tetragonal Sn<sub>2</sub>AgLi<sub>2</sub>(001) (I4<sub>1</sub>/amd), 9.9 Å film / PBE / average DOS within approximately ±0.2 eV of the Fermi level 0.521 states/eV per atom
1T-TiTe2 (P-3m1) / LDA / average DOS within approximately ±0.2 eV of the Fermi level 0.514 states/eV per atom / average v<sub>F</sub> 3.999 10⁵ m/s